First-principles data

| crystal | space group | system | theory | remark | surface energy [J/m^2] |
|---|---|---|---|---|---|
| La2SbO2 | I4/mmm, no. 139 | (101)-oriented surface, 3.8 Å film | PBEsol | doubtful: the cells may differ in a second way, such as a distortion that only some of them made, so their differences needn't come from the stated change | 0.79 |
| Hg2Zn3Se3Te2 | R3m | (11-20) surface, 6.3 Å film | MACE-MPA-0 (machine-learned potential) | - | 0.15 |
| SrAgBi | P4/nmm, no. 129 | (001)-oriented surface, 7.5 Å film | r2SCAN | - | 0.35 |
| CaRhN | P4/mmm | (110) surface, 5.0 Å film | HSE06 | doubtful: it includes the strain energy of another functional's geometry | 0.72 |
| TiNi2Cu | Pmmn, no. 59 | (001)-oriented surface, 8.7 Å film | LDA | doubtful: it includes the strain energy of another functional's geometry | 2.44 |
| InGa3AlSb5 | Cm, no. 8 | (010)-oriented surface, 6.6 Å film | GAM | doubtful: it includes the strain energy of another functional's geometry | 0.39 |
| LaIrO4 | P2_1/c, no. 14 | (001)-oriented surface, 7.4 Å film | BEEF-vdW | doubtful: it includes the strain energy of another functional's geometry | 0.91 |
| Ba2MgP2 | Cmc2_1, no. 36 | (100)-oriented surface, 8.9 Å film | PBEsol | - | 0.85 |
| MgNi5P2 | Immm, no. 71 | (010)-oriented surface, 12.7 Å film | PBEsol | - | 1.93 |
| Cs4RuO4 | I4/m, no. 87 | (001)-oriented surface, 11.8 Å film | HSE06 | not the ground state | 0.16 |
| CrB-type MoB | - | (100)-oriented surface, 7.8 Å film | vdW-DF3-opt2 | doubtful: it includes the strain energy of another functional's geometry | 4.08 |
| CdSnCl6 | R-3, no. 148 | (10-10)-oriented surface, 9.0 Å film | HSE06 | - | 0.08 |
| LaIn3Bi2 | C2/c, no. 15 | (001)-oriented surface, 18.4 Å film | HSE06 | doubtful: it includes the strain energy of another functional's geometry | 0.30 |
| Al4PAsSb2 | P3m1 | (11-20) surface, 10.3 Å film | PET-OMAD-S+D3(BJ) (machine-learned potential) | - | 0.82 |
| SrPdSi | P213 | (001) surface, 6.5 Å film | vdW-DF | doubtful: it includes the strain energy of another functional's geometry | 1.02 |
| Sr2SnSb2 | P4/mbm, no. 127 | (100)-oriented surface, 16.4 Å film | HSEsol+SOC | doubtful: it includes the strain energy of another functional's geometry | 0.41 |
| Li3Tl2Br5 | C2/m | (010) surface, 4.2 Å film | PET-OMat-S (machine-learned potential) | - | 0.11 |
| LaY5Al4 | P4/mmm | (110) surface, 10.0 Å film | MACE-MPA-0 (machine-learned potential) | - | 0.98 |
| AlB2-type TaB2 | - | (11-20)-oriented surface, 7.7 Å film | PBEsol | - | 2.66 |
| TiSnS3Se | Imm2, no. 44 | (110)-oriented surface, 15.1 Å film | r2SCAN | - | 0.29 |
| CoPt3 | R-3m, no. 166 | (11-20)-oriented surface, 5.4 Å film | MEAM (force field) | - | 2.23 |
| FeCoNi | Pnma, no. 62 | (001)-oriented surface, 7.4 Å film | MEAM (force field) | - | 2.31 |
| Si5C3 | P3m1, no. 156 | (11-20)-oriented surface, 6.3 Å film | HSE06 | doubtful: it includes the strain energy of another functional's geometry | 1.54 |
| Sr2ScNbO6 | P21/c | (010) surface, 11.4 Å film | SevenNet-0 (machine-learned potential) | - | 1.01 |